Computed values

Q: What does LDA give for TaNbW2C2 (Pm) (remark: doubtful: it includes the strain energy of another functional's geometry)?
A: The energy of formation is -0.37 eV/atom.

Task: estimate the HSE06 result for Li2PdSb (F-43m).
Answer: energy of formation -0.78 eV/atom

Task: estimate the AM05 result for Pb3Sn2S5 (Immm).
Answer: energy of formation -0.44 eV/atom

Task: estimate the HSE06 result for SrMgZn5 (I-4m2) (remark: doubtful: it includes the strain energy of another functional's geometry).
Answer: energy of formation -0.15 eV/atom

Q: What does r2SCAN give for HfPtAuCu (#119)?
A: The energy of formation is -0.60 eV/atom.

Task: estimate the MS-PBEl result for BaAu₂SiSe₄ (#23) (remark: doubtful: it includes the strain energy of another functional's geometry).
Answer: energy of formation -0.75 eV/atom

Q: What does LDA give for Cs3RbNa2P2 (P3m1) (remark: doubtful: it includes the strain energy of another functional's geometry)?
A: The energy of formation is -0.30 eV/atom.

Task: estimate the PBEsol result for Mg₃ZnGe₂O₈ (#8).
Answer: energy of formation -2.11 eV/atom